With harmonic transition-state theory on r2SCAN+rVV10//rev-vdW-DF2, we obtain for the reaction Rh(MeCp)(chd)* → Rh(cyclo[C(CH2)CHCHCHCH])(chd)* + H* on Rh(211) (chd: 1,3-cyclohexadiene) (remark: the same calculation in rev-vdW-DF2 missed its lab check on barriers; a bond is so stretched that an adsorbate may be little more than its pieces; the slab's lower magnetic state isn't used) a log10(k_rev/s⁻¹) at 300 °C, per site at unit coverages of -6.5. With harmonic transition-state theory on rev-vdW-DF2, we obtain for the reaction Mo((CH3)3CN)* → Mo(CH3C(CH2)(CH3)N)* + H* on Mo(110) (remark: this method missed its lab check on barriers; the barrier may be too low, as DFT didn't follow the whole path) a log10(k_rev/s⁻¹) at 300 °C, per site at unit coverages of 4.3. With harmonic transition-state theory on r2SCAN+rVV10//rev-vdW-DF2, we obtain for the surface dissociation step SiClI* + * → SiCl* + I* on Ni/Si-terminated NiSi(111) (remark: the same calculation in rev-vdW-DF2 missed its lab check on barriers; the saddle has no imaginary mode on a rigid slab; the surface itself rearranges; the barrier may be too low, as DFT didn't follow the whole path) a log10(k_rev/s⁻¹) at 300 °C, per site at unit coverages of 5.1. Calculations on the reaction SiCl* + H* → HCl* + Si* on Co/Si-terminated CoSi(100) precovered with 16.2 Si per nm² (1.17 nm² cell) with harmonic transition-state theory on r2SCAN+rVV10//rev-vdW-DF2 (remark: the same calculation in rev-vdW-DF2 missed its lab check on clean surfaces' barriers; the surface itself rearranges; the layer rearranges into a lower form than its reference; the barrier may be far too high, as the path may not begin at the reactant's lowest pose; the layer is metastable; the slab's lower magnetic state isn't used) yield a log10(k_rev/s⁻¹) at 300 °C, per site at unit coverages of 2.8. With harmonic transition-state theory on RPBE//rev-vdW-DF2, we obtain for bond cleavage in Ta(NH)Cl5* yielding Ta(NH)Cl4* + Cl* on ε-TaN(10-11) terminated by N atoms (remark: a bond is so stretched that an adsorbate may be little more than its pieces) a log10(k_rev/s⁻¹) at 300 °C, per site at unit coverages of -9.4. Calculations on the reaction AlH2(EtCp)* → AlH2* + (EtCp)* on Al/Ir-terminated IrAl(110) with harmonic transition-state theory on optB88-vdW//rev-vdW-DF2 (remark: the same calculation in rev-vdW-DF2 missed its lab check on barriers; a bond is so stretched that an adsorbate may be little more than its pieces; the path may rise further; only an estimate, as no saddle converged) yield a log10(k_rev/s⁻¹) at 300 °C, per site at unit coverages of 7.7. With harmonic transition-state theory on RPBE//rev-vdW-DF2, we obtain for the reaction Al(C2H5)2Br* → Al(C2H5)2* + Br* on Al-terminated Al3Ti(110) (remark: only an estimate, as no saddle converged; a reactant or product has no intact minimum) a log10(k_rev/s⁻¹) at 300 °C, per site at unit coverages of 10.2. With harmonic transition-state theory on optB88-vdW//rev-vdW-DF2, we obtain for the AlH(CH3)2Cl* + RuCl3* → Ru(CH3)Cl3* + AlH(CH3)Cl* step on the (100) surface of RuAl with Al termination (remark: the same calculation in rev-vdW-DF2 missed its lab check on barriers; the barrier may be too low, as DFT didn't follow the whole path) a log10(k_rev/s⁻¹) at 300 °C, per site at unit coverages of 6.0. With harmonic transition-state theory on rev-vdW-DF2, we obtain for the reaction cyclo[CH(SiH3)CHCHCHCH]* → (Cp)* + SiH3* on Sc/Si-terminated ScSi(010) (axes c < a < b) (remark: this method missed its lab check on barriers) a log10(k_rev/s⁻¹) at 300 °C, per site at unit coverages of 1.7 and a log10 of the fraction of gas-phase collisions with the surface that lead to reaction at 300 °C of 0.0. With harmonic transition-state theory on r2SCAN+rVV10//rev-vdW-DF2, we obtain for CH3O(a) → CH3(a) + O(a) on the Si-terminated (10-12) face of TaSi2 (remark: the same calculation in rev-vdW-DF2 missed its lab check on barriers; the surface itself rearranges; a structure isn't fully relaxed) a log10(k_rev/s⁻¹) at 300 °C, per site at unit coverages of -9.7. Calculations on Mo(NH3)Br* decomposition to Mo(NH2)Br* + H* over Mo/N-terminated β-Mo2N(001) with harmonic transition-state theory on RPBE//rev-vdW-DF2 (remark: the program warned about an electronic state) yield a log10(k_rev/s⁻¹) at 300 °C, per site at unit coverages of -1.6. Calculations on the surface reaction CHNH2_ads → NH2_ads + CH_ads on NbSi2(10-12), Si termination with harmonic transition-state theory on RPBE//rev-vdW-DF2 yield a log10(k_rev/s⁻¹) at 300 °C, per site at unit coverages of -6.7. Calculations on WHCl5(a) → WCl5(a) + H(a) on the W(110) facet with harmonic transition-state theory on rev-vdW-DF2 (remark: this method missed its lab check on barriers; the saddle is mainly another motion than the bond's breaking) yield a log10(k_rev/s⁻¹) at 300 °C, per site at unit coverages of 1.0. Calculations on the reaction TiCpCl3* + SiH3* → TiCpCl2* + SiH3Cl* on Si-terminated C54-TiSi2(111) with harmonic transition-state theory on rev-vdW-DF2 (remark: this method missed its lab check on barriers; a pose with a barely broken bond is lower; only an estimate, as no saddle converged) yield a log10(k_rev/s⁻¹) at 300 °C, per site at unit coverages of 7.8. Calculations on the reaction Ru(CH2CHCH2)2(cod)* → Ru(CH2CHCH2)(CH2CCH2)(cod)* + H* on Ru(0001) (cod: 1,5-cyclooctadiene) with harmonic transition-state theory on rev-vdW-DF2 (remark: this method missed its lab check on barriers; a bond is so stretched that an adsorbate may be little more than its pieces; it probably has a faster way to split) yield a log10(k_rev/s⁻¹) at 300 °C, per site at unit coverages of -8.8. Calculations on breakdown of Al(CH3)3Br already adsorbed on Al/Sc-terminated Al3Sc(111) into Al(CH3)2Br* and CH3* with harmonic transition-state theory on RPBE//rev-vdW-DF2 (remark: an earlier saddle may be higher) yield a log10(k_rev/s⁻¹) at 300 °C, per site at unit coverages of 6.7. With harmonic transition-state theory on r2SCAN+rVV10//rev-vdW-DF2, we obtain for the surface reaction SiH3SiH2SiH2_ads → SiH3SiH2_ads + SiH2_ads on Mo5Si3(110), Si termination (remark: the same calculation in rev-vdW-DF2 missed its lab check on barriers) a log10(k_rev/s⁻¹) at 300 °C, per site at unit coverages of 3.8. With harmonic transition-state theory on rev-vdW-DF2, we obtain for SiCl3I(ads) → SiCl3(ads) + I(ads) on hexagonal MoSi2(10-11) (Si termination) (remark: this method missed its lab check on barriers; the surface itself rearranges) a log10(k_rev/s⁻¹) at 300 °C, per site at unit coverages of 0.7. With harmonic transition-state theory on RPBE//rev-vdW-DF2, we obtain for amidinate ligand loss from adsorbed Al(iPr-amd)Cl2 to give AlCl2* and iPr-amd* on the mixed Al–Ni termination of NiAl(110) (iPr-amd: N,N'-diisopropylacetamidinate) a log10(k_rev/s⁻¹) at 300 °C, per site at unit coverages of 7.6 and a log10 of the fraction of gas-phase collisions with the surface that lead to reaction at 300 °C of -20.3. Calculations on the TaI5* + AlCl2* → TaI4* + AlCl2I* step on the (110) surface of Al3Ta with Al termination with harmonic transition-state theory on r2SCAN+rVV10//rev-vdW-DF2 (remark: the same calculation in rev-vdW-DF2 missed its lab check on barriers) yield a log10(k_rev/s⁻¹) at 300 °C, per site at unit coverages of -0.8. Calculations on the surface step SiH2OC(CH3)(CHC(CH3)(O))* → SiHOC(CH3)(CHC(CH3)(O))* + H* on the Ir(211) surface with harmonic transition-state theory on rev-vdW-DF2 (remark: this method missed its lab check on barriers; the saddle is mainly another motion than the bond's breaking) yield a log10(k_rev/s⁻¹) at 300 °C, per site at unit coverages of -0.6. Calculations on the reaction CNH2* → NH2* + C* on Si-terminated TiSi(210) (axes b < c < a) with harmonic transition-state theory on r2SCAN+rVV10//rev-vdW-DF2 (remark: the same calculation in rev-vdW-DF2 missed its lab check on barriers; the surface itself rearranges) yield a log10(k_rev/s⁻¹) at 300 °C, per site at unit coverages of 0.1. Calculations on the reaction Ti(C2H4)Br3* → TiBr3* + C2H4* on Al-terminated γ-TiAl(110) with harmonic transition-state theory on RPBE//rev-vdW-DF2 (remark: may include the slab's own magnetism) yield a log10(k_rev/s⁻¹) at 300 °C, per site at unit coverages of 12.7. With harmonic transition-state theory on RPBE//rev-vdW-DF2, we obtain for the *Al(CH3CH(CH2)CH3)2 + *RhCl3 → *Al(CH3CH(CH2)CH3)2Cl + *RhCl2 step over the Al–Rh-terminated RhAl (110) facet (remark: an adsorbate has partly split) a log10(k_rev/s⁻¹) at 300 °C, per site at unit coverages of 2.6. With harmonic transition-state theory on RPBE//rev-vdW-DF2, we obtain for the reaction CuCl* + Al* → AlCl* + Cu* on Cu(111) (remark: the saddle is only one stage's, and another may be higher; DFT didn't follow the whole path) a log10(k_rev/s⁻¹) at 300 °C, per site at unit coverages of 2.6.